{"compound": "Y6BiSe5", "space_group": "C2/m", "method": "r2SCAN+rVV10", "average QTAIM charge of Y [e]": 1.69, "average QTAIM charge of Bi [e]": -1.76, "average QTAIM charge of Se [e]": -1.67}
{"compound": "ScCo2Si4", "space_group": "Pnma", "method": "r2SCAN", "average QTAIM charge of Sc [e]": 1.52, "average QTAIM charge of Co [e]": -1.08, "average QTAIM charge of Si [e]": 0.16}
{"compound": "C8N2F4", "space_group": "P212121", "method": "r2SCAN+rVV10", "average QTAIM charge of C [e]": 0.64, "average QTAIM charge of N [e]": -1.22, "average QTAIM charge of F [e]": -0.66}
{"compound": "Na2CdPuSe4", "space_group": "P2/m", "method": "r2SCAN+rVV10", "average QTAIM charge of Na [e]": 0.85, "average QTAIM charge of Cd [e]": 0.90, "average QTAIM charge of Pu [e]": 1.84, "average QTAIM charge of Se [e]": -1.11}
{"compound": "Y5Sb3", "space_group": "P63/mcm", "method": "r2SCAN+rVV10", "average QTAIM charge of Y [e]": 1.27, "average QTAIM charge of Sb [e]": -2.11}
{"compound": "Ba5SrCa5", "space_group": "P-6m2", "method": "r2SCAN", "average QTAIM charge of Ba [e]": 0.62, "average QTAIM charge of Sr [e]": -0.35, "average QTAIM charge of Ca [e]": -0.51}
{"compound": "ZrPt2Zn", "space_group": "Fm-3m", "method": "r2SCAN", "average QTAIM charge of Zr [e]": 1.89, "average QTAIM charge of Pt [e]": -1.19, "average QTAIM charge of Zn [e]": 0.48}
{"compound": "K2GeI2Cl2", "space_group": "I4/mmm", "method": "r2SCAN+rVV10", "average QTAIM charge of K [e]": 0.86, "average QTAIM charge of Ge [e]": 1.03, "average QTAIM charge of I [e]": -0.67, "average QTAIM charge of Cl [e]": -0.71}
{"compound": "CsCl-type EuCd", "method": "r2SCAN", "average QTAIM charge of Eu [e]": 1.12, "average QTAIM charge of Cd [e]": -1.12}
{"compound": "La5Cu2Ag5", "space_group": "C2/m", "method": "r2SCAN", "average QTAIM charge of La [e]": 1.38, "average QTAIM charge of Cu [e]": -0.70, "average QTAIM charge of Ag [e]": -1.10}
{"compound": "NbIr2Te6", "space_group": "C2/m", "method": "r2SCAN+rVV10", "average QTAIM charge of Ir [e]": -0.37, "average QTAIM charge of Nb [e]": 1.18, "average QTAIM charge of Te [e]": -0.07}
{"compound": "La2NiSi3", "space_group": "Fmmm", "method": "r2SCAN", "average QTAIM charge of La [e]": 1.48, "average QTAIM charge of Ni [e]": -0.78, "average QTAIM charge of Si [e]": -0.73}
{"compound": "Sr2CuAuAs2", "space_group": "P-6m2", "method": "r2SCAN", "average QTAIM charge of Sr [e]": 1.45, "average QTAIM charge of Cu [e]": -0.11, "average QTAIM charge of Au [e]": -0.72, "average QTAIM charge of As [e]": -1.03}
{"compound": "MgNiPdZn", "space_group": "I-4m2", "method": "r2SCAN", "average QTAIM charge of Mg [e]": 1.59, "average QTAIM charge of Ni [e]": -0.55, "average QTAIM charge of Pd [e]": -1.14, "average QTAIM charge of Zn [e]": 0.10}
{"compound": "CeBr4", "space_group": "P2/c", "method": "r2SCAN+rVV10", "average QTAIM charge of Ce [e]": 2.03, "average QTAIM charge of Br [e]": -0.51}
{"compound": "Ba2IrZn", "space_group": "R3m", "method": "r2SCAN+rVV10", "average QTAIM charge of Ba [e]": 0.84, "average QTAIM charge of Ir [e]": -1.59, "average QTAIM charge of Zn [e]": -0.08}
{"compound": "LaNi2Sn2", "space_group": "P21/m", "method": "r2SCAN", "average QTAIM charge of La [e]": 1.53, "average QTAIM charge of Ni [e]": -0.60, "average QTAIM charge of Sn [e]": -0.16}
{"compound": "Fr3NpF7", "space_group": "Cm", "method": "r2SCAN+U", "average QTAIM charge of Fr [e]": 0.94, "average QTAIM charge of Np [e]": 2.81, "average QTAIM charge of F [e]": -0.80}
{"compound": "K2BiNpS4", "space_group": "P2/m", "method": "r2SCAN+rVV10", "average QTAIM charge of K [e]": 0.80, "average QTAIM charge of Bi [e]": 1.37, "average QTAIM charge of Np [e]": 1.88, "average QTAIM charge of S [e]": -1.21}
{"compound": "Ta4FeGe3", "space_group": "I4/mcm", "method": "r2SCAN", "average QTAIM charge of Ta [e]": 0.78, "average QTAIM charge of Fe [e]": 0.22, "average QTAIM charge of Ge [e]": -1.11}
{"compound": "Cs3Pm3NpS8", "space_group": "R-3m", "method": "r2SCAN+rVV10", "average QTAIM charge of Cs [e]": 0.81, "average QTAIM charge of Pm [e]": 1.96, "average QTAIM charge of Np [e]": 2.06, "average QTAIM charge of S [e]": -1.29}
{"compound": "Fr2Li2P2S6", "space_group": "C2/m", "method": "r2SCAN+rVV10", "average QTAIM charge of Fr [e]": 0.84, "average QTAIM charge of Li [e]": 0.88, "average QTAIM charge of P [e]": 1.30, "average QTAIM charge of S [e]": -1.01}
{"compound": "OsSeS", "space_group": "P21/c", "method": "r2SCAN", "average QTAIM charge of Os [e]": 0.59, "average QTAIM charge of Se [e]": -0.16, "average QTAIM charge of S [e]": -0.43}
{"compound": "Ca2Pt2Cu", "space_group": "C2/c", "method": "r2SCAN", "average QTAIM charge of Ca [e]": 1.38, "average QTAIM charge of Pt [e]": -1.28, "average QTAIM charge of Cu [e]": -0.19}